Computed values

Ta2O5 in Cmmm, started as Cmmm by DFT (PBE) -> ΔE_f -2.94 eV per atom [experiment: Ta2O5 (β): formation enthalpy = -489 kcal/mol (powder, 298.15 K, combustion bomb calorimetry)]
Ni2AgCu3 in Pm, no. 6 by LAK (remark: doubtful: it includes the strain energy of another functional's geometry) -> ΔE_f 0.22 eV per atom
MgSnO2 in P4mm, no. 99 by PBE+D3 (remark: doubtful: it includes the strain energy of another functional's geometry) -> ΔE_f -1.79 eV per atom
ordered GaSe0.75S0.25, 2D slab by DFT (PBEsol) -> ΔE_f -0.57 eV per atom
GeSb2Te4 in R-3m, no. 166 by DFT-LDA (remark: doubtful: it includes the strain energy of another functional's geometry) -> ΔE_f 0.00 eV per atom [experiment: formation enthalpy = -79.14 kJ/mol, or -0.1172 eV/atom (layered tetradymite-like, 298 K, silver-saturated, extrapolated from 455-505 K, EMF of galvanic cells)]
In5P2AsN2 in Cm, no. 8 by DFT (PBEsol) -> ΔE_f -0.01 eV per atom
Ga2NSb in P3m1, no. 156 by revPBE+D3(BJ) -> ΔE_f 0.20 eV per atom
Sr2TiSnO6 in P4/mmm, no. 123 by SevenNet-l3i5 (machine-learned potential) -> ΔE_f -2.66 eV per atom
wurtzite AlP in P6_3mc, no. 186 by DFT (r2SCAN) (remark: doubtful: it includes the strain energy of another functional's geometry) -> ΔE_f -0.75 eV per atom [experiment: AlP (cubic, F-43m): formation enthalpy = -164.4 kJ/mol (298 K)]
InGaAlSb3 in P1, no. 1, ordered P1 structure with 62% unlike-atom pairs by RPBE (remark: doubtful: it includes the strain energy of another functional's geometry) -> ΔE_f -0.15 eV per atom
InGaSbAs in Pmm2, no. 25 by PET-OMat-S (machine-learned potential) -> ΔE_f -0.17 eV per atom
CdSnSi2O7 in C2, no. 5 by DFT (r2SCAN) (remark: doubtful: it includes the strain energy of another functional's geometry) -> ΔE_f -2.44 eV per atom
Li2HfO3 in C2/c, no. 15 by DFT (PBEsol) -> ΔE_f -2.91 eV per atom [experiment: formation enthalpy = -1774 kJ/mol (monoclinic, 298 K)]
Fe2IrAl in P4/mmm by DFT (PBEsol) -> ΔE_f -0.17 eV per atom
Au2Ni3Sn2 in Cm, no. 8 by DFT-LDA -> ΔE_f -0.05 eV per atom
KScNb2O6 in P4/mmm by DFT (PBE) -> ΔE_f -2.45 eV per atom
B-type Y2O3 by MACE-MPA-0+D3(BJ) (machine-learned potential) -> ΔE_f -3.76 eV per atom [experiment: Y2O3 (Ia-3): formation enthalpy = -1905.3 kJ/mol (298 K)]
ScRu2 in P6_3/mmc, no. 194 by DFT (r2SCAN) -> ΔE_f -0.42 eV per atom
LaCu2Si2 in I4/mmm by revPBE (remark: doubtful: it includes the strain energy of another functional's geometry) -> ΔE_f -0.57 eV per atom
ScB7P8 in Pmm2 by PBE+D3(BJ) -> ΔE_f 0.13 eV per atom
FeCo3 in Cmmm by MACE-MPA-0 (machine-learned potential) -> ΔE_f 0.03 eV per atom
Ag3Cu3Sn2 in Amm2 by DFT-LDA (remark: doubtful: it includes the strain energy of another functional's geometry) -> ΔE_f 0.04 eV per atom
InGa3N4 in Amm2 by PBE+D3 -> ΔE_f -0.37 eV per atom
HfVMnOs in F-43m by SevenNet-0 (machine-learned potential) -> ΔE_f -0.28 eV per atom
Sr2HfPbO6 in Amm2, no. 38 by DFT (PBEsol) (remark: doubtful: it includes the strain energy of another functional's geometry) -> ΔE_f -2.57 eV per atom
BiSb3S2Te4 in R3m, no. 160 by PBE+D3(BJ) -> ΔE_f -0.19 eV per atom
BiSbSeTe2, 2D slab by DFT (PBE) -> ΔE_f -0.23 eV per atom
BiSb in F-43m, no. 216 by PBE+D4 -> ΔE_f 0.37 eV per atom
HfZrN in Pm by DFT (PBEsol) -> ΔE_f -1.41 eV per atom
TaMo3S4Se4 in P3m1 by rev-vdW-DF2 (remark: doubtful: it includes the strain energy of another functional's geometry) -> ΔE_f -0.87 eV per atom
Hf2NbN3 in P-3m1, no. 164 by SevenNet-0 (machine-learned potential) -> ΔE_f -1.54 eV per atom
LiCo2BiO4 in P4/nmm, no. 129 by PBE+U -> ΔE_f -1.50 eV per atom